scission of the B–O bond in the borosilicate glass model cluster B(OH)$_{2}$-OSi(OH)$_{3}$ by aqueous H$_{2}$PO$_{4}$⁻, extra explicit waters: 3, etchant: 1 M, mechanism: associative
functional: ωB97M-V/C-PCM//B3LYP-D4
remark: this method missed its lab check
Gibbs free energy of the reactant complex relative to the separated reactants at 25 °C: -11.7 kJ mol⁻¹
G$_{rel}$ of the 1st TS (forming B–O bond, 25 °C, zero at separated reactants): 12.9 kJ mol⁻¹
relative free energy ΔG of the adduct IM1 at 25 °C (separated reactants taken as zero): 4.2 kJ mol⁻¹
relative Gibbs energy of the adduct INT2 (25 °C, separated reactants as zero): 29.1 kJ mol⁻¹
ΔG of the product complex vs. separated reactants (25 °C): 0.9 kJ mol⁻¹

amorphous InZnO_x (In/Zn = 1/5), Zn atom (bonded to 4 O; 3.08 Å from the defect) at an O vacancy (charge 0; the missing O was bonded to 1 In and 3 Zn; nearest metals Zn at 1.6 Å, Zn at 1.7 Å, In at 2.2 Å, Zn at 2.6 Å and Zn at 3.1 Å)
functional: DFT (r2SCAN)
remark: not checked against measurements; a learned potential made the glass; with the core hole its sign may differ
Zn 1s BE shift (initial state only) vs. mean Zn BE of the defect-free film: 0.14 eV
Zn 1s binding energy shift in the initial-state approximation, relative to the same atom without the defect: 0.00 eV

solute C$_{7}$H$_{6}$N$_{2}$ in liquid H2O, singlet, protonated at ring N; ligand, in any protonation state: benzimidazole
functional: ωB97M-V/SMD//B3LYP-D4 with no outer waters
energy of the highest occupied molecular orbital: -8.645 eV
ε$_{LUMO}$ (orbital may be diffuse): 1.216 eV
gas-to-solution transfer energy (continuum solvent model): -44.0 kJ mol⁻¹
dipole moment: 5.38 D

As4 Zr7 (C2/m, No. 12), structure optimized with r2SCAN, axes chosen so that a > c > b
functional: hybrid DFT (HSE06)
Fermi velocity averaged over the Fermi surface: 3.01 ×10⁵ m/s

breakdown of Rh(CH$_{2}$CHCH$_{2}$)$_{2}$(CH$_{2}$CHCH) already adsorbed on rhodium (211) into Rh(CH$_{2}$CHCH$_{2}$)$_{2}$* and CH$_{2}$CHCH*
functional: rev-vdW-DF2
remark: this method missed its lab check; the saddle is mainly another motion than the bond's breaking
activation energy (E$_{a}$) relative to the adsorbed reactant state: 0.18 eV

Co interstitial inside the layer of free-standing monolayer 2H-WS$_{2}$
functional: hybrid DFT (HSE06)
remark: the same atoms are lower as another defect; a hybrid suits the metal reservoir poorly; not checked against measurements
E$_{form}$ of the neutral defect relative to bulk hcp Co: 6.26 eV

pristine ($\bar{1}$11) facet of m-HfO$_{2}$, Cl atom (in Cl4Si2; bonded to Si, and to Hf of the surface; one of 2 alike) of reacted Si2Cl6 (split into Cl4Si2 (on Hf and O) and 2 × Cl (on Hf)), surface coverage 0.76 nm⁻²
functional: r2SCAN ΔSCF on r2SCAN+rVV10 geometries
remark: not checked against measurements; other products may be lower
ΔBE(Cl 2p3/2) vs. Cl bonded to Si in Si$_{2}$Cl$_{6}$(g): -0.67 eV
initial-state contribution to the Cl 2p3/2 core-level shift relative to Cl bonded to Si in gas-phase Si$_{2}$Cl$_{6}$: 0.48 eV
Cl 2p3/2 BE shift due to final-state effects, referenced to Cl bound to Si in Si$_{2}$Cl$_{6}$ vapor: -1.15 eV

Si(100)-(2×1), with one H on each dimer atom, reaction Si-H* + ZrCp(NMe2)3 → Si-Zr(C5H5)(NMe2)2* + HNMe2 (ligand exchange on a hydrogen-ended surface), 1.18 nm² cell
functional: transition-state theory on ωB97M-V//r2SCAN+rVV10
remark: not checked against measurements; a lower path may exist
log₁₀ of the first-order rate constant for reaction from the adsorbed state, in s⁻¹, at 100 °C: 2.4
log₁₀ of the first-order rate constant for reaction from the adsorbed state, in s⁻¹, at 200 °C: 4.5
log₁₀ of the first-order rate constant for reaction from the adsorbed state, in s⁻¹, at 300 °C: 5.9
log₁₀ of the first-order rate constant for reaction from the adsorbed state, in s⁻¹, at 400 °C: 6.9